| formula | space group | method | remark | mixing energy relative to TaNbC2 and VNbC2 in the C2/m structure [meV/atom] |
|---|---|---|---|---|
| TaV2Nb3C6 | No. 12 | DFT-r2SCAN | doubtful: it includes the strain energy of another functional's geometry | 6.289 |